Computed values

Compound	Symmetry	Case	observed	Method	Remark	Result
ThSnN	P4/nmm	-	-	r2SCAN	-	surface energy of the lowest termination of the easiest face 0.85 J/m²; work function of the lowest termination of the easiest face 4.65 eV
LiIn2Al2As3Se2	I-4m2	-	-	r2SCAN+rVV10	-	density 4.49 g/cm³; energy above competing phases 49 meV/atom; cohesive energy 3.61 eV/atom
Hf2GeSeS4	R3m	start: r²SCAN	-	G0W0 from r2SCAN	-	least direct gap by G0W0 from r2SCAN 2.18 eV; excess of the least direct gap over the band gap by G0W0 from r2SCAN 0.68 eV
KIr2O4	Pmmn	(010) surface, slab: large	-	RPBE	-	adsorption energy of O by RPBE 3.01 eV
CuScHf2N4	Cmmm	-	-	r2SCAN	-	density 9.21 g/cm³; energy above competing phases 196 meV/atom; cohesive energy 6.42 eV/atom; states at Fermi level 0.17 per eV per atom
TiNiSi-type NbOsSi	-	(111) surface	-	r2SCAN	-	work function 4.50 eV
silicon carbide (SiC)	P-3m1	-	SiC (cubic, F-43m): smallest direct gap 6.0 eV (300 K)	HSE06	-	calculated least direct gap 4.09 eV
WGaB	Cmcm	(010) surface	-	r2SCAN	on (010), next to Ga	energy of H2's fragments side by side in r2SCAN -1.04 eV
ZnGaF5	C2/c	-	-	HSEsol	-	volume 11.8 Å³ per atom
Tl2(CN2)3	R-3c	-	-	HSE06	-	energy of formation 0.51 eV per atom
Sr16AgZr7O32	P-1	-	-	r2SCAN0	-	calculated band gap 1.92 eV
Hf2Ru5OsAl4	P-3m1	-	-	r2SCAN	-	bulk modulus 216 GPa